DFT results

| Formula | Space group | Case | Functional | Remark | Result |
|---|---|---|---|---|---|
| clean NiSi(010) surface (indexed in Pnma with b as the shortest axis) | - | Ta atom (bonded to 4 N) of intact adsorbed Ta(NtBu)(NEt2)3, coverage 0.44 per nm² | RPBE ΔSCF on r²SCAN+rVV10 geometries | its lab check passed, but had no case like this; the thin slab distorts; the surface is metastable, as it has a lower form; its calibration, in a metal, may not carry over; less sure for a transition metal in a compound | Ta 4f7/2 core-level binding energy relative to EF (calibrated against one experimental peak) 24.16 eV |
| AlN(10-10), with one NH2 on each top Al and one H on each top N | - | C atom (bonded to 3 H and Al; C-Al 1.97 Å) of intact adsorbed AlMe3, coverage 1.08 per nm² | r²SCAN+rVV10 | - | length of the shortest carbon–hydrogen bond 1.09 Å; longest C–H bond length 1.10 Å; height h above the top non-H atom of the adsorbate-free slab 3.2 Å |
| the gas-phase protolysis MoOCl3 + N2H4 → MoO(NH2NH)Cl2 + HCl | - | - | ωB97X-D3(BJ) | - | first reactant's reacting Mo–Cl bond length 2.24 Å; Mayer bond order of the reacting Mo-Cl bond in the first reactant 1.09; Hirshfeld partial charge on the Mo atom of the first reactant 0.76 e; d(H–N) of the reacting bond in the second reactant 1.02 Å; Mayer bond order of the reacting H-N bond in the second reactant 0.99 |
| amorphous NbN | - | - | r2SCAN | not checked against measurements; a learned potential made the glass | density 7.47 g/cm³; rough bulk modulus 240 GPa |
| monoclinic O2Zr | P21/c | Nb_Zr–Si_Zr center, charge +1, atom: Si with 4 O at 1.64 to 1.71 Å, part of the defect | r²SCAN ΔSCF | such values missed their lab check; the frozen core may make Si's shifts 10 to 20% too large | Si 2p BE shift referenced to the silicon-on-zirconium defect with charge 0 0.03 eV; initial-state term of ΔEB(Si 2p) (reference: Si on the Zr site, defect charge 0) 0.01 eV; final-state contribution to the Si 2p core-level shift relative to Si on the Zr site in charge state 0 0.02 eV |
| loss of one O atom from adsorbed HCOOH to the Mo(110) surface, leaving CHOH* and O*, at a (CH3)3CN precoverage of 2.9 per nm² | - | 1.75 nm² cell | optB88-vdW//rev-vdW-DF2 | the same calculation in rev-vdW-DF2 missed its lab check on clean surfaces' barriers; any barrier to entering the layer is left out | apparent activation barrier, referenced to the gas-phase reactant -0.96 eV |
| CMo | P-6m2 | Zn diffusion via vacancies, on C's site, paired with a vacancy of C | PBEsol on r²SCAN geometries | not checked against measurements | Eb(solute–vacancy), with Eb > 0 for attraction 0.36 eV |
| ZrCl4 adsorbed on bare GaP(110) | - | coverage 0.80 per nm², intact | r²SCAN+rVV10 | - | deformation energy of the surface 0.41 eV; E_def(adsorbate) 1.20 eV; interaction term of the adsorption energy, with adsorbate and surface in their deformed geometries -3.13 eV; ΔEc,nl on adsorption (nonlocal dispersion term) -0.45 eV; change in zero-point energy upon adsorption 0.01 eV; highest adsorbate harmonic frequency 386 cm^-1 |
| In-Ga-Zn oxide (amorphous, 10:1:1 metal atomic ratio) | - | O atom (bonded to 3 In and 1 Zn; 2.88 Å from the defect) at an O vacancy with one H 2.5 Å away (charge -1; as H on metal; the missing O was bonded to 3 In and 1 Ga; the metals nearest to the vacant site are Ga at 1.6 Å, In at 2.1 Å, In at 2.2 Å, In at 2.4 Å and In at 3.6 Å) | HSE06 on r²SCAN geometries | such values missed their lab check; a learned potential made the glass; the structure isn't a minimum in HSE06; metals trap two of the electrons, and in HSE06 such forms are almost never as stable as charge +1 | ¹⁷O NMR quadrupolar coupling parameter C_Q -3.10 MHz |
| isolated In adatom at the B-type step (triangular microfacet) on Rh(111) | - | - | RPBE | the same calculation in r2SCAN+rVV10 missed its lab check on barriers | terrace hopping barrier, upper terrace 0.050 eV; hop barrier for an adatom attached at the step's foot, moving along the step 0.264 eV; descent saddle-point energy for the hop mechanism, relative to the upper-edge adsorption site 0.281 eV; Ehrlich–Schwoebel barrier for hopping (step-descent saddle energy minus terrace saddle energy) 0.272 eV; push-out barrier for step descent, from the upper edge 0.688 eV; ΔEES for the exchange mechanism, ETS(descent) − ETS(terrace) 0.679 eV |
| clean (001) face of TiSi2 in the C54 structure | - | surface Ti atom (bonded to 8 Si, and to S of the adsorbate; level with the adsorbate-free surface's top heavy atom) beside intact adsorbed COS, coverage 0.64 per nm² | r²SCAN ΔSCF on r²SCAN+rVV10 geometries | its lab check passed, but had no case like this; the thin slab distorts; the surface is metastable, as it has a lower form; partly dissociated, with a bond stretched by over 18% | binding energy offset of the titanium 2p3/2 photoemission peak from the substrate's own peak 0.50 eV; initial-state component of the Ti 2p3/2 binding energy shift with respect to the substrate line 0.85 eV; ΔBE_final(Ti 2p3/2) vs. substrate peak -0.35 eV |
| a-InGaZnO4 functionalized with OH at 6.9 groups/nm² | - | surface Ga atom (bonded to 4 O, and to N of the adsorbate; 1.0 Å below the adsorbate-free surface's top heavy atom) beside the adsorbed product of the step O-Hf(NMe2)3* + H2O → O-Hf(NMe2)2(OH)* + HNMe2 (earlier: Hf(NMe2)4 binds at O-H and loses NMe2 as HNMe2), coverage 0.86 per nm² | HSE06 ΔSCF on r²SCAN+rVV10 geometries | its lab check passed, but had no case like this; one small patch, and a learned potential made the glass; the surface is metastable, as it has a lower form; the product may have lower forms | binding energy offset of the gallium 2p3/2 photoemission peak from the substrate's own peak 0.12 eV |
| rock-salt MgO | - | Ga_Mg–Na_Mg center, charge -1, spin 1/2, about C2v symmetry, nucleus: O with 5 Mg at 2.05 to 2.12 Å and 1 Ga at 2.19 Å, 2.19 Å from the atom with the most spin, mean of 2 alike | r²SCAN on HSE06 geometries | this charge is never the stable one | nuclear quadrupole coupling constant of ¹⁷O -1.16 MHz; Voronoi spin population of the atom 0.073 electrons |
| Mg monomer on Al(100) | - | - | transition-state theory on PBEsol with r²SCAN+rVV10's prefactor | the same calculation in r2SCAN+rVV10 missed its lab check on barriers | per-path rate constant for hopping in the lowest-barrier direction at 25 °C 240000 s⁻¹; per-path rate constant for hopping in the lowest-barrier direction at 100 °C 7.7e+06 s⁻¹; per-path rate constant for hopping in the lowest-barrier direction at 250 °C 4.1e+08 s⁻¹; per-path rate constant for hopping in the lowest-barrier direction at 400 °C 3.7e+09 s⁻¹ |
| β-Ga2O3 | - | Ge_Ga–O_i center, charge 0, spin 1/2, on the Ga site with 4 O at a mean 1.84 Å, about C1 symmetry, nucleus: Ga with 5 O at 1.86 to 1.99 Å, 1.99 Å from the atom with the most spin | r²SCAN on HSE06 geometries | this charge is never the stable one | ⁶⁹Ga quadrupole coupling constant 30.1 MHz; Voronoi spin population of the atom -0.002 electrons |
| In-Ga-Zn oxide (amorphous, 1:3:6 metal atomic ratio) | - | Zn atom (bonded to 5 O; to 4 O without the defect; 3.43 Å from the defect) at an O vacancy with one H 4.0 Å away (charge -1; as H on metal; the missing O was bonded to 2 Ga and 2 Zn; the metals nearest to the vacant site are Ga at 1.3 Å, Zn at 1.8 Å, Zn at 2.0 Å, Zn at 3.1 Å and Ga at 3.6 Å) | r2SCAN | not checked against measurements; a learned potential made the glass; metals trap two of the electrons, and in HSE06 such forms are almost never as stable as charge +1; includes a lasting rearrangement of the glass; without the cell's charged background, about 0.2 eV higher per unit of positive charge; with the core hole its sign may differ | ΔEB(Zn 1s, initial state) with respect to the pristine-film Zn average 0.01 eV; Zn 1s binding energy shift in the initial-state approximation, relative to the same atom without the defect -0.30 eV |
| (110) MgF2 | - | ligand transfer F* + AlCl3 → Cl* + AlFCl2, which hands Cl to a top Mg atom (originally bonded to 5 F), 1.58 nm² cell | ωB97M-V//r²SCAN+rVV10 | r2SCAN+rVV10 missed its lab check on barriers; no saddle was found; the ligand ends on another atom | intrinsic activation energy (relative to the adsorbed reactant) 2.52 eV |
| Ga vacancy with added 2 H near the interface of Si3N4 on the polar faces of Al0.25Ga0.75N | - | 3.2 Å into the Al0.25Ga0.75N from interface 1, the metal face, (0001), of Al0.25Ga0.75N against Si3N4 | r2SCAN | one site in one model; the defect moves or rebonds away from this site; not checked against measurements | binding energy (positive if bound) relative to 2 separate atoms of interstitial H 5.8 Å into the Al0.25Ga0.75N (Fermi level at the VBM of Al0.25Ga0.75N) 1.79 eV |
| A-type La2O3 | - | Hf_La–Hf_La center, charge +1, spin 1/2, about C1 symmetry | DD-PBE0 on HSE06 geometries | this charge is never the stable one | integrated spin density summed over all Hf sites 0.13 electrons; integrated spin density summed over all La sites 0.41 electrons; integrated spin density summed over all O sites 0.46 electrons |
| a-GaZnO (Ga:Zn = 1:1) | - | Zn atom (bonded to 4 O; 3.33 Å from the defect) at an O vacancy (charge +2; the missing O was bonded to 1 Ga and 2 Zn; nearest metals Zn at 1.9 Å, Ga at 2.4 Å, Zn at 2.4 Å, Ga at 2.7 Å and Zn at 2.8 Å) | HSE06 on r²SCAN geometries | such values missed their lab check; a learned potential made the glass | nuclear quadrupole coupling constant C_Q of ⁶⁷Zn 17.9 MHz |
| ordered Hf0.5Zr0.5O2 | Pc | N_O–W_Hf center, an ordered alloy, in its lowest form at each charge | HSE06 | not checked against measurements | formation energy change ΔE_form at the VBM for defect charge +1 and a -1.5% hydrostatic change in cell volume -61 meV; formation energy change ΔE_form at the VBM for defect charge +1 and a +1.5% hydrostatic change in cell volume 39 meV; formation energy at -2% (001) biaxial strain relative to the unstrained crystal, charge state +1, Fermi level at the valence band maximum -106 meV; formation energy change ΔE_form at the VBM for defect charge +1 (uniaxial stress ∥ [100], -1% strain) 24 meV; formation energy change ΔE_form at the VBM for defect charge +1 (uniaxial stress ∥ [100], +1% strain) -35 meV |
| In on Ir's site in amorphous Ir45Ta55 | - | mean over sites | RPBE on r²SCAN geometries | the same calculation in r2SCAN missed its lab check; a learned potential made the glass; some hops end in hardly any well; only 2 sites gave a value; sites were chosen for an easy hop of the host's atom | ΔQ relative to Ir self-diffusion (ΔEm − Eb, vacancy mechanism, Eb > 0 for attraction) -0.61 eV |
| reaction Ru(Me-amd)2(CO)2(g) + HCHO(g) → Ru(s) + 2 C2H2(g) + 4 HCN(g) + 3 CO(g) + 6 H2(g) | - | Me-amd: N,N'-dimethylacetamidinate | rev-vdW-DF2 | this method missed its lab check, putting depositions too far uphill | electronic energy of reaction 14.62 eV; thermodynamic driving force as ΔG of reaction at 200 °C, each gas at 1 bar 4.03 eV; thermodynamic driving force as ΔG of reaction at 300 °C, each gas at 1 bar 2.22 eV; thermodynamic driving force as ΔG of reaction at 400 °C, each gas at 1 bar 0.39 eV |
| Al3Sc | Pm-3m | random distribution of Nb on the Sc sublattice, 5.8 per 100 lattice sites, or 23% of the Sc sites | LDA on PBEsol geometries | - | DOS at EF 0.36 states/(eV atom) |